We ran TM on Rh12NbHf3 (Im-3m, No. 229) (remark: doubtful: it includes the strain energy of another functional's geometry) and found that its alloy formation enthalpy from the Pm-3m parent compounds NbRh3 and HfRh3 is -7.242 meV atom⁻¹.